Computed values

crystal  space group  system  functional  remark  result
diamond cubic Si  Fd-3m  interstitial Ta, in the lowest form on its migration path  r2SCAN  this method missed its lab check  relaxation volume (charge 0) 6.3 Å³
θ-CuAl₂  I4/mcm, No. 140  substitutional In impurity at the Al site  r2SCAN  not checked against measurements  relaxation volume 7.8 Å³; slope of the formation energy with tensile biaxial strain in the (001) plane -75 meV/%; slope of the formation energy with tensile strain under uniaxial stress along [100] -24 meV/%
MgO  Fm-3m  vacancy of Mg next to interstitial H, in its lowest form at each charge  HSE06  not checked against measurements  relaxation volume (charge +1, Fermi level at the valence band top) 2.9 Å³; relaxation volume (charge +1, Fermi level at the conduction band bottom) 13.3 Å³
4H-SiC  P6₃mc, No. 186  C-site vacancy next to a substitutional N impurity at the C site, lowest formation energy configuration for each q  r2SCAN  not checked against measurements  relaxation volume (charge 0) -2.5 Å³; slope of the formation energy with tensile biaxial strain in the (001) plane (charge 0) 282 meV/%; slope of the formation energy with tensile strain under uniaxial stress along [100] (charge 0, minimum over orientations) -6 meV/%; slope of the formation energy with tensile strain under uniaxial stress along [100] (charge 0, maximum over orientations) 172 meV/%